| crystal | space group | system | method | remark | result | measured |
|---|---|---|---|---|---|---|
| VTaO4 | P21/c | - | DFT-PBEsol | doubtful | maximum local spin moment 1.736 μ_B | - |
| AlIn2N3 | P3m1 | - | HSE06@PBE | - | calculated VBM–CBM gap 1.13 eV | - |
| FeCoPdNi | Pmmm | - | DFT-PBEsol | - | density 9.878 g cm⁻³; average nearest-neighbor distance ⟨d_NN⟩ 2.524 Å; lattice constant a 3.554 Å; unit-cell parameter b 3.586 Å; unit cell dimension c 3.692 Å; average Co-site bond length (12 nearest neighbors) 2.553 Å | - |
| diopside (calcium magnesium disilicate) | - | +2% biaxial strain in the (001) plane | DFT-r2SCAN | - | calculated min. direct gap 5.916 eV | - |
| Ti4Hf3N7 | C2/m | - | PET-OMAD-S (machine-learned potential) | without LO-TO splitting | ω_max(Γ) 643 cm-1 | - |
| NbTaO5 | Pm | +0.75% uniaxial strain along [001] | DFT-PBE | doubtful: the cell's symmetry or starting geometry may have kept it from a lower structure | hole effective mass (harmonic mean over directions) 2.195 mₑ; strain energy E_s 0.246 meV per atom; σ (uniaxial, tension positive) 0.805 GPa | - |
| ordered W0.6Mo0.4Si2 | C2/m | +1% uniaxial strain along [010] | DFT-PBE | - | DOS near E_F (about ±0.4 eV) 0.126 states/eV per atom | - |
| aluminium orthophosphate | I-4 | - | MACE-MPA-0 (machine-learned potential) | - | Voigt–Reuss–Hill shear modulus 23.53 GPa; Young's modulus (Voigt–Reuss–Hill average) 52.55 GPa; C11 74.69 GPa; C12 -27.58 GPa; C13 14.10 GPa; C33 62.31 GPa | AlPO4 (α-quartz type, P3121): shear modulus 33.02 GPa (298 K, Hill average from single-crystal constants, ultrasonic pulse) |
| hexagonal lanthanum sesquioxide | - | -3% biaxial strain in the (0001) plane | GW (G0W0 from PBE) | doubtful: the step to a band edge, which was taken from another method's bands, may not hold here | calculated min. direct gap 5.347 eV | La2O3 (C-form, Ia-3): optical gap 5.6 eV (film, onset of strong absorption, UV absorption edge) |
| SiPb | I-4m2 | on the lattice of SiSn | DFT (LDA) | - | DOS near E_F (about ±0.2 eV) 0.399 states/eV per atom; mean carrier speed at the Fermi energy 13.13 10⁵ m/s | - |
| ordered Ge0.5Si2.5N4 | I-4 | +2% biaxial strain in the (110) plane, other dimensions held | DFT-r2SCAN | - | m_e* 0.64 mₑ | - |
| GaV2O4 | Fd-3m | -1% biaxial strain in the (110) plane | DFT (LDA) | - | density 5.820 g cm⁻³; average nearest-neighbor distance ⟨d_NN⟩ 1.864 Å; shortest center-to-vertex distance in the O coordination polyhedron 1.807 Å; d_max from O to its first coordination shell 2.008 Å; (110) out-of-plane strain 1.274 % | - |